HSE06 hybrid DFT gives a silicon-for-antimony substitution in rhombohedral CuSbS3 (space group R-3) a (-/+) CTL above the VBM of 0.19 eV and a (-/+) CTL below the CBM of 0.68 eV.

r2SCAN meta-GGA predicts that the (110) surface of ZrCoBi (space group F-43m) (ending in ZrCoBi over ZrCoBi) has a γ_surf of 1.58 J/m2.

r2SCAN+rVV10 with HSE06 band edges gives a nitrogen-for-selenium substitution in triclinic arsenic triselenide (space group P-1) (2i site, fractional coordinates 0.32, 0.78, 0.89, growth regime where this defect forms most readily) (remark: further charges may be stable) a defect formation energy at the valence band maximum (q = +1) of 3.25 eV, a defect formation energy at the valence band maximum (q = 0) of 3.03 eV and a defect formation energy at the valence band maximum (q = -1) of 3.38 eV.

r2SCAN+rVV10 with HSE06 band edges gives Se vacancy in YMgAlSe4 (space group Imma) (site 8i at 0.24 0.25 1.0, in the growth that favours it most) (remark: further charges may be stable) a defect formation energy at the valence band maximum (q = +2) of -1.02 eV, a defect formation energy at the valence band maximum (q = +1) of 0.29 eV and a defect formation energy at the valence band maximum (q = 0) of 1.66 eV.

r2SCAN+rVV10 predicts that monoclinic Ti2RbBr9 (space group P2/c) has a shortest Ti–Br bond length of 2.38 Å and a shortest Rb–Br bond length of 3.62 Å.

r2SCAN+U gives a pair of La_Ni and Ni_La antisite defects in low-temperature orthorhombic NiLa2O4 (charge: 0) (remark: ends as another defect, in which an exchanged atom lies far from the site that it was given) a formation energy of a pair of neighbouring anti-site defects of 4.30 eV.

HSE06 hybrid DFT gives the (31-3) surface of HgCdTe2 (space group Cm) (ending in HgCdTe2 over HgCdTe2, from the bulk band edges) a CBM depth below vacuum of 4.67 eV.

r2SCAN meta-GGA predicts that the (001) face of triclinic stannous pyrophosphate (top layer Sn, then O) has a calculated E_gap at the surface of 3.78 eV.

r2SCAN+rVV10 predicts that tetragonal Zn2CdMg2Te5 (space group I-4m2) has a shortest Zn–Te bond length of 2.66 Å, a shortest Mg–Te bond length of 2.77 Å and a shortest Cd–Te bond length of 2.81 Å.

r2SCAN with HSE06 band edges gives a titanium-for-tantalum substitution in monoclinic Ta2Ca4O9 (space group P21/c) (at (0.33, 0.51, 0.16) on a 4e lattice site) a photoluminescence linewidth at 300 K for recombination of a conduction-band electron with the defect in charge state 0 of 0.76 eV.

r2SCAN+U predicts that the (10-2) face of Tutton's salt K2Fe(SO4)2·6H2O (top layer half a layer of H, then half a layer of H and H) has a H surface-atom displacement along the outward normal, referenced to the slab center of -1.00 Å.

r2SCAN meta-GGA gives the (11-1) face of monoclinic copper germanium sulfide (top layer CuGe, then 2 S and CuGe, from the bulk band edges) a CBM depth below vacuum of 4.34 eV.

r2SCAN with HSE06 band edges predicts that a cobalt-for-tantalum substitution in anosovite-type tantalum(V) nitride (Wyck. 4c, x/a = 0, y/b = 0.2, z/c = 0.25) (remark: further charges may be stable) has a (2+/3+) CTL above the VBM of 0.93 eV, a (2+/3+) CTL below the CBM of 1.31 eV, a (3-/2-) CTL above the VBM of 1.33 eV and a (3-/2-) CTL below the CBM of 0.91 eV.

r2SCAN with HSE06 band edges predicts that a missing scandium atom in orthorhombic scandium niobate (space group Pnc2) (at the allowed chemical potentials that minimize its formation energy) has a formation energy ΔE_f with the Fermi level at the center of the bandgap of 2.99 eV.

r2SCAN meta-GGA gives the (10-10) surface of TiCrP (space group P-62m) (ending in Ti over P) a sphere-integrated magnetic moment of the topmost chromium atoms of 2.65 Bohr magnetons.

r2SCAN+rVV10 gives the (101) face of monoclinic PdH2S4O14 (space group P21/c) (top layer O (out of SO3), then H, SO (out of SO3), half a layer of O, half a layer of O, O, half a layer of O, 2 O (out of SO3), S, H, Pd, S, SO2 (out of SO3) and 2 O) a filled surface-state level above E_v of 0.12 eV, an E_CBM − E_SS (lowest unoccupied surface state) of 0.28 eV and a direction-averaged surface stress (tensile positive) of 0.1 N/m.